Computed values

Hf<sub>3</sub>Ti<sub>2</sub>Al<sub>3</sub>(10-12) slab [P6<sub>3</sub>/mcm, No. 193] by r2SCAN -> work function 4.18 eV
La<sub>2</sub>Rh<sub>2</sub>Sn(11-3) slab [C2/c, No. 15] by r2SCAN -> work function 3.24 eV
Th<sub>2</sub>Ge(111) slab [I4/mcm, No. 140] by r2SCAN -> work function 3.21 eV
V2AlC MAX phase [P63/mmc], (10-10) surface by r2SCAN -> work function 4.31 eV
Sc<sub>3</sub>Zn<sub>2</sub>Al(100) slab [Cmmm, No. 65] by r²SCAN+rVV10 -> work function 3.99 eV
Ta4MoC4 [I4/m], (310) surface by r2SCAN -> work function 3.69 eV
NiRhB [C2/m], (10-1) surface, no spin by r2SCAN -> work function 5.21 eV
Cu3Au-type VPt<sub>3</sub>(211) slab by r2SCAN -> work function 4.95 eV